First-principles data

| compound | case | functional | remark | result |
|---|---|---|---|---|
| Nb-doped InGaZnO4 (R3m, 25% of Zn sites substituted, 3.1×10²¹ cm⁻³) | crystal with Ga and Zn in separate layers, periodic array of neutral dopants, at the undoped r2SCAN lattice, no spin-orbit coupling | LAK on r2SCAN geometries | not checked against measurements | EF relative to the CB edge (undoped host, rigid bands, equal number of added electrons) 1.952 eV; D(EF) for rigid bands of the pure host at matched electron density 3.4e+21 per eV per cm³ |
| Sb-doped SiGe (F-43m, 2.2×10²⁰ cm⁻³, 0.926% of Ge sites substituted) | ordered alloy, periodic array of neutral dopants, at the undoped r2SCAN lattice, no spin-orbit coupling | r2SCAN | not checked against measurements | electron Fermi energy referenced to the conduction band edge 0.105 eV |
| P-doped 4H-SiC (P6₃mc, 1.56% of C sites substituted, 7.6×10²⁰ cm⁻³) | periodic array of neutral dopants, site beside 4 Si (hexagonal), at the undoped r2SCAN lattice, site symmetry 3m, no spin-orbit coupling | LAK on r2SCAN geometries | not checked against measurements; another form is close in energy, and other methods may prefer it | EF relative to the CB edge (undoped host, rigid bands, equal number of added electrons) 0.284 eV; D(EF) for rigid bands of the pure host at matched electron density 5.8e+21 per eV per cm³ |
| 3C-SiC (F-43m) containing 1.5×10²¹ cm⁻³ of substitutional Te_Si (3.12% of the Si sublattice) | periodic array of neutral dopants, at the undoped r2SCAN lattice, site symmetry -43m, no spin-orbit coupling | HSE06 on r2SCAN geometries | not checked against measurements; another form is close in energy, and other methods may prefer it | electron Fermi energy referenced to the conduction band edge 0.951 eV |
| Ge-doped β-Ga2O3 (C2/m, 1.67% of Ga sites substituted, 6.3×10²⁰ cm⁻³) | periodic array of neutral dopants, site beside 4 O, at the undoped r2SCAN lattice, site symmetry m, no spin-orbit coupling | r2SCAN | not checked against measurements; another form is close in energy, and other methods may prefer it | height of the Fermi level above the conduction band bottom in the undoped crystal with the same free-electron density and a uniform neutralising background 0.840 eV |
| β-Ga2O3 (C2/m) with 8.33% Zr occupancy of the Ga sublattice (N_Zr = 3.2×10²¹ cm⁻³) | periodic array of neutral dopants, site beside 6 O, at the undoped r2SCAN lattice, no spin-orbit coupling | HSE06 on r2SCAN geometries | not checked against measurements; the Fermi level is uncertain | electron Fermi energy referenced to the conduction band edge 1.819 eV |
| GaN (P63mc) with O on 2.78% of the N sites (1.2×10²¹ cm⁻³) | periodic array of neutral dopants, at the undoped r2SCAN lattice, no spin-orbit coupling | LAK on r2SCAN geometries | not checked against measurements | EF relative to the CB edge (undoped host, rigid bands, equal number of added electrons) 1.299 eV; D(EF) for rigid bands of the pure host at matched electron density 2e+21 per eV per cm³ |
| Si3Ge (space group P-4m2) in which Sb replaces 2.08% of the Ge atoms (2.5×10²⁰ cm⁻³) | ordered alloy, periodic array of neutral dopants, at the undoped r2SCAN lattice, no spin-orbit coupling | LAK on r2SCAN geometries | not checked against measurements; the sampled k-points may miss some valleys | electron Fermi energy referenced to the conduction band edge 0.229 eV |
| Si3Ge (space group P-4m2) in which Sb replaces 0.694% of the Si atoms (2.5×10²⁰ cm⁻³) | ordered alloy, periodic array of neutral dopants, site beside 2 Si and 2 Ge, at the undoped r2SCAN lattice, site symmetry mm2, no spin-orbit coupling | LAK on r2SCAN geometries | not checked against measurements; another form is close in energy, and other methods may prefer it | EF relative to the CB edge (undoped host, rigid bands, equal number of added electrons) 0.226 eV; D(EF) for rigid bands of the pure host at matched electron density 2.7e+21 per eV per cm³ |
| As-substituted 3C-SiC (F-43m, 0.926% of the Si sublattice, dopant concentration 4.5×10²⁰ cm⁻³) | periodic array of neutral dopants, at the undoped r2SCAN lattice, no spin-orbit coupling | LAK on r2SCAN geometries | not checked against measurements | EF relative to the CB edge (undoped host, rigid bands, equal number of added electrons) 0.295 eV; D(EF) for rigid bands of the pure host at matched electron density 2.4e+21 per eV per cm³ |
| InGaZnO4 (R3m) with Si on 6.25% of the Zn sites (7.7×10²⁰ cm⁻³) | crystal with Ga and Zn in separate layers, periodic array of neutral dopants, at the undoped r2SCAN lattice, site symmetry m, no spin-orbit coupling | TASK on r2SCAN geometries | not checked against measurements | height of the Fermi level above the conduction band bottom in the undoped crystal with the same free-electron density and a uniform neutralising background 1.341 eV |
| 4H-SiC (P63mc) doped with nitrogen to 1.0×10²¹ cm⁻³ (2.08% of the carbon sites) | periodic array of neutral dopants, site beside 4 Si (quasi-cubic), at the undoped r2SCAN lattice, site symmetry 3m, no spin-orbit coupling | LAK on r2SCAN geometries | not checked against measurements; another form is close in energy, and other methods may prefer it | height of the Fermi level above the conduction band bottom in the undoped crystal with the same free-electron density and a uniform neutralising background 0.326 eV |